Simulation summary

| formula | symmetry | system | theory | remark | result |
|---|---|---|---|---|---|
| O at an interstitial site in amorphous In-Ga-Zn oxide (In:Ga:Zn = 1:1:2 at. ratio) | - | where the defect of charge 0 is a peroxide species, first O coordinated to Ga at 1.94 Å and Zn at 1.98 and 2.24 Å, second to Zn at 2.09 and 2.22 Å | r2SCAN | a learned potential made the glass; not checked against measurements, and a related check on crystals missed; a single hole may be bound too weakly; one site in one model | transition level above valence band (-1/-2) 0.52 eV |
| interstitial Ag atom in amorphous hydrogenated silicon carbonitride, a-SiCN:H, containing 39 at.% H | - | average of the lowest-energy sites of the cells | DD-PBE0 on r2SCAN geometries | not checked against measurements; the glass is a bond-switching model; charge or spin leaves the guest in some cells; this method may prefer other sites | transition level above valence band (+2/+1) 0.41 eV |
| alpha-quartz SiO2 | - | hydrogen–vacancy defect pair (H_{i}–Vac_{Si}), total magnetization (μB): 2 for q = +1, 1 for q = 0 | DD-r2SCAN | - | transition level above valence band (+1/0) 4.04 eV; transition level below conduction band (+1/0) 6.54 eV |
| rutile SnO2 | - | scandium on the tin site (ScSn), total magnetization (μB): 2 for q = +1, 1 for q = 0 | DD-r2SCAN | - | transition level above valence band (+1/0) 0.97 eV; transition level below conduction band (+1/0) 3.02 eV |
| Si | - | fluorine–tin defect pair (F_{i}–Sn_{Si}), total magnetic moment 0 μB for q = +1 and 1 μB for q = 0, metastable configuration at q = +1 | HSE06 | it has rearranged away from the named sites; one charge is never the lowest (negative U); the pair isn't bound at some charges | transition level above valence band (+1/0) 0.98 eV; transition level below conduction band (+1/0) 0.16 eV |
| 4H-SiC | - | carbon–chlorine defect pair (C_{i}–Cl_{C}), at the h site of C, total magnetic moment 1 μ_B for q = 0 and 0 μ_B for q = -1 | DD-r2SCAN | it has rearranged away from the named sites | transition level above valence band (0/-1) 3.10 eV; transition level below conduction band (0/-1) 0.40 eV |
| AlN | - | vacancy–carbon defect pair (VAl–CN), total magnetic moment 0 μB for q = -2 and 1 μB for q = -3, metastable configuration at q = -2 | r2SCAN | the pair isn't bound at some charges; this method missed its lab check | transition level above valence band (-2/-3) 2.56 eV; transition level below conduction band (-2/-3) 2.35 eV |
| interstitial Ni in amorphous GeSe | - | average of the lowest-energy sites of the cells | r2SCAN | not checked against measurements; a learned potential made the glass; charge or spin leaves the guest in some cells; inside a band | transition level above valence band (+3/+2) -0.22 eV |
| diamond (C) | - | magnesium–germanium defect pair (MgC–GeC), total magnetization (μB): 1 for q = -1, 0 for q = -2 | DD-r2SCAN | it has rearranged away from the named sites; the pair isn't bound at some charges | transition level above valence band (-1/-2) 5.08 eV; transition level below conduction band (-1/-2) 0.51 eV |
| an extra Rh atom in amorphous Ge2As3Se5 | - | mean over cells' lowest sites | r2SCAN | not checked against measurements; a learned potential made the glass; the guest binds to a flaw of the glass in some cells | transition level above valence band (+1/-1) 0.65 eV |
| Si2CN4 | Aea2 | Bi on C's site | r2SCAN with HSE06 band edges + a polaron self-interaction correction | spin-orbit coupling matters here, and is left out; the host's gap may be too narrow; this method missed its lab check | transition level above valence band (0/-1) 2.55 eV; transition level below conduction band (0/-1) 3.22 eV |
| isolated Sn adatom on an unsupported 1T-PtSe2 monolayer | - | - | r2SCAN+rVV10 + spin-orbit coupling | such values missed their lab check | transition level above valence band (0/-1) 1.43 eV; transition level below conduction band (0/-1) -0.03 eV; transition level relative to the vacuum level (0/-1) -4.32 eV |
| GaN | - | scandium–fluorine defect pair (ScGa–FN), total magnetization (μB): 1 for q = +1, 0 for q = 0 | r2SCAN | one charge is never the lowest (negative U); it has rearranged away from the named sites; this method missed its lab check | transition level above valence band (+1/0) 1.86 eV; transition level below conduction band (+1/0) 0.51 eV |
| 2H-MoSe2 | P63/mmc, no. 194 | barium on the molybdenum site (BaMo) | HSE06 | - | transition level above valence band (-1/-2) 0.90 eV; transition level below conduction band (-1/-2) 0.51 eV |
| Al7BN8 | Cm, no. 8 | sodium on the aluminum site (NaAl), ordered compound, not a random alloy, Wyckoff site 4b, 4 × N at d_avg = 1.90 Å | HSE06 | a lower state may be missing; the host's gap may be too narrow | transition level above valence band (-1/-2) 1.82 eV; transition level below conduction band (-1/-2) 3.23 eV |
| GaAs | - | molybdenum on the gallium site (MoGa), minimum-energy configuration at every charge state | HSE06 | the spin is unsure | transition level above valence band (+1/0) 0.80 eV; pressure coefficient of the transition level's height above the valence band (+1/0) -14 meV/GPa; pressure coefficient of the transition level's depth below the conduction band (+1/0) 131 meV/GPa |